Calculated properties

Within r2SCAN on r2SCAN+rVV10 geometries, a free-standing (0001)-cut membrane of corundum-structured Al2O3 (R-3c) comprising 7 cationic layers (clean 2×2 slab cell, 1 Ga replacing Al per 78 Å² cell, dopants one cation layer below the surface, indices w.r.t. the 4.8 × 4.8 × 13.0 Å cell) (remark: not checked against measurements) is found to have a solution energy (taking up β-Ga2O3 and giving off corundum) of 0.204 eV per Ga and a doping-induced shift of the dopant-side vacuum level relative to the far-side vacuum level of -0.01 eV.
a freestanding rutile-type TiO2 (P42/mnm) nanosheet with (110) faces and a thickness of 6 cation layers ((2×1) surface supercell, unpassivated, 2 Ga_Ti + 1 V_O per 38 Å², dopants in the top cation layer) was studied in PBEsol on r2SCAN+rVV10 geometries (remark: not checked against measurements), where its solution energy (taking up β-Ga2O3 and giving off rutile TiO2) equals 0.569 eV per Ga and its doping-induced shift of the dopant-side vacuum level relative to the far-side vacuum level equals -0.33 eV.